hexagonal intermetallic NbAu3 [P6_3/mmc], in the NbPd3 lattice
functional: DFT (PBEsol)
resistivity ρ at 300 K: 96.2 μΩ cm

La2CuGa [Pmm2]
functional: r2SCAN meta-GGA
resistivity ρ at 300 K: 139.6 μΩ cm

orthorhombic Sc3InO (scandium indium oxide) [Pmmm]
functional: DFT (PBEsol)
resistivity ρ at 300 K: 27.4 μΩ cm

rhombohedral Ti7TaC4 (titanium tantalum carbide) [R3m]
functional: r2SCAN meta-GGA
remark: doubtful
resistivity ρ at 300 K: 60.1 μΩ cm

tetragonal intermetallic TiRuNi2 [P4/mmm]
functional: DFT (PBEsol)
resistivity ρ at 300 K: 23.7 μΩ cm

hexagonal Zr3Ti3Zn2Si (zirconium titanium zinc silicide) [P-62m]
functional: DFT (PBEsol)
remark: doubtful
resistivity ρ at 300 K: 129.3 μΩ cm

orthorhombic intermetallic LaNi3Rh2 [Cmmm]
functional: DFT (PBEsol)
resistivity ρ at 300 K: 26.2 μΩ cm

Ti3AlCN [P-3m1]
functional: r2SCAN meta-GGA
resistivity ρ at 300 K: 49.3 μΩ cm
experiment: Ti3AlCN (312 MAX phase, P63/mmc): resistivity 40 μΩ cm (300 K)

MoRhCu [Imm2]
functional: DFT (PBEsol)
remark: doubtful
resistivity ρ at 300 K: 23.8 μΩ cm

CuTe2 [Pnnm]
functional: DFT (PBEsol)
resistivity ρ at 300 K: 33.8 μΩ cm

SrAg2Si2 [I4/mmm], on the lattice of SrAg2Zn2
functional: r2SCAN meta-GGA
resistivity ρ at 300 K: 16.8 μΩ cm

AgNi2In [P63/mmc]
functional: r2SCAN meta-GGA
remark: doubtful
resistivity ρ at 300 K: 12.4 μΩ cm

tetragonal BaMg2AgGe (barium magnesium silver germanide) [I4mm]
functional: DFT (PBEsol)
resistivity ρ at 300 K: 19.9 μΩ cm

tetragonal ordered Mg0.5Zn0.5Sr [P4/mmm]
functional: r2SCAN meta-GGA
resistivity ρ at 300 K: 28.9 μΩ cm

trigonal Zr2TiVN4 (zirconium titanium vanadium nitride) [P3m1]
functional: r2SCAN meta-GGA
resistivity ρ at 300 K: 93.7 μΩ cm

Hf2SnN MAX phase [P6_3/mmc]
functional: r2SCAN meta-GGA
resistivity ρ at 300 K: 18.1 μΩ cm

tetragonal intermetallic InTiPt6 [P4/mmm]
functional: DFT (PBEsol)
resistivity ρ at 300 K: 25.4 μΩ cm

tetragonal intermetallic TiCoAl5 [P4/mmm]
functional: DFT (PBEsol)
resistivity ρ at 300 K: 11.9 μΩ cm

rhombohedral W2C (tungsten carbide) [R-3m]
functional: DFT (PBEsol)
resistivity ρ at 300 K: 11.9 μΩ cm
experiment: W2C (phase not stated): resistivity 80 μΩ cm

tetragonal intermetallic Ti2MoSn [P4/mmm]
functional: DFT (PBEsol)
resistivity ρ at 300 K: 34.5 μΩ cm

MgPd4Zn2Ga [P4/mmm]
functional: DFT (PBEsol)
resistivity ρ at 300 K: 5.3 μΩ cm

Ta2Al3 [C2/m]
functional: r2SCAN meta-GGA
resistivity ρ at 300 K: 25.1 μΩ cm

trigonal ZrWNb2N4 (zirconium tungsten niobium nitride) [P3m1]
functional: r2SCAN meta-GGA
resistivity ρ at 300 K: 116.8 μΩ cm

tetragonal intermetallic Ta2Pd [I4/mcm], in the Ta2Ni lattice
functional: r2SCAN meta-GGA
resistivity ρ at 300 K: 54.4 μΩ cm